WAl12 [Im-3] was studied in rev-vdW-DF2, where its highest phonon frequency, without LO-TO splitting equals 360 cm-1, its zero-point energy equals 0.041 eV/atom and its vibrational entropy at 298 K per mole of formula units equals 343.0 J/(mol K).

RhZn13 [C2/m] was studied in rev-vdW-DF2, where its highest phonon frequency, without LO-TO splitting equals 251 cm-1, its zero-point energy equals 0.023 eV/atom and its vibrational entropy at 298 K per mole of formula units equals 576.8 J/(mol K).

Pd5Al [Pnma] was studied in rev-vdW-DF2, where its highest phonon frequency, without LO-TO splitting equals 307 cm-1, its zero-point energy equals 0.030 eV/atom and its vibrational entropy at 298 K per mole of formula units equals 207.3 J/(mol K).

WB4 [P63/mmc] was studied in rev-vdW-DF2, where its highest phonon frequency, without LO-TO splitting equals 937 cm-1, its zero-point energy equals 0.101 eV/atom and its vibrational entropy at 298 K per mole of formula units equals 53.1 J/(mol K).

Within rev-vdW-DF2, HfI4 [C2/c] (remark: has imaginary modes) is found to have a highest phonon frequency, without LO-TO splitting of 182 cm-1, a zero-point energy of 0.016 eV/atom and a vibrational entropy at 298 K per mole of formula units of 260.6 J/(mol K).

ε-TaN [P-62m] was studied in rev-vdW-DF2, where its highest phonon frequency, without LO-TO splitting equals 696 cm-1, its zero-point energy equals 0.073 eV/atom and its vibrational entropy at 298 K per mole of formula units equals 37.1 J/(mol K).